{"compound": "ordered YbSe0.25S0.75", "space_group": "Pm-3m, No. 221", "method": "r²SCAN+rVV10", "remark": "doubtful: it includes the strain energy of another functional's geometry", "formation energy referenced to the Fm-3m phases of YbSe and YbS [meV atom⁻¹]": 14.79}